{"compound": "LiYCo6O8", "space_group": "R3", "method": "PBE+U", "lattice parameter a [Å]": 8.261, "unit cell dimension c [Å]": 9.007}
{"compound": "TmMn6Ga2Sn4", "space_group": "P6/mmm", "method": "DFT (PBE)", "lattice parameter a [Å]": 5.355, "unit cell dimension c [Å]": 8.799}
{"compound": "GeSi5", "space_group": "P3m1", "method": "DFT (PBEsol)", "lattice parameter a [Å]": 3.868, "unit cell dimension c [Å]": 9.471, "crystallographic density Dx [g/cm³]": 2.883, "mean nearest-neighbour distance [Å]": 2.358}
{"compound": "Si2GeSn", "space_group": "Cm", "system": "-1% uniaxial strain along [100]", "method": "DFT (PBEsol)", "lattice parameter a [Å]": 17.54, "lattice parameter b [Å]": 4.015, "unit cell dimension c [Å]": 8.266, "crystallographic density Dx [g/cm³]": 4.356, "mean nearest-neighbour distance [Å]": 2.428, "distance from silicon to the closest atom in its first coordination shell [Å]": 2.331}
{"compound": "HfZrO4", "space_group": "P-4m2", "method": "DFT (PBEsol)", "lattice parameter a [Å]": 3.573, "unit cell dimension c [Å]": 5.153, "crystallographic density Dx [g/cm³]": 8.422, "mean nearest-neighbour distance [Å]": 2.072}
{"compound": "TaWN2", "space_group": "Cm", "system": "-0.8% biaxial strain in the (001) plane", "method": "r2SCAN meta-GGA", "lattice parameter a [Å]": 16.75, "lattice parameter b [Å]": 3.085, "unit cell dimension c [Å]": 5.636, "crystallographic density Dx [g/cm³]": 13.44, "mean nearest-neighbour distance [Å]": 2.010, "distance from tantalum to the closest atom in its first coordination shell [Å]": 1.991}
{"compound": "RuO2", "space_group": "P42/mnm", "system": "at 6 GPa", "experiment": "RuO2 (rutile, P42/mnm) at ambient pressure: density 6.97 g/cm³; RuO2 (tetragonal, P42/mnm) at ambient pressure: a = 4.51, c = 3.11 Å", "method": "DFT (PBEsol)", "lattice parameter a [Å]": 4.428, "unit cell dimension c [Å]": 3.084, "crystallographic density Dx [g/cm³]": 7.309, "mean nearest-neighbour distance [Å]": 1.917, "distance from ruthenium to the closest atom in its first coordination shell [Å]": 1.917, "maximum distance from Ru to its first-shell neighbors [Å]": 1.962}
{"compound": "Mn2Ir2SnSi", "space_group": "Pmn21", "method": "DFT (PBE)", "lattice parameter a [Å]": 4.064, "lattice parameter b [Å]": 6.157, "unit cell dimension c [Å]": 7.582, "crystallographic density Dx [g/cm³]": 11.22, "mean nearest-neighbour distance [Å]": 2.520, "distance from tin to the closest atom in its first coordination shell [Å]": 2.588}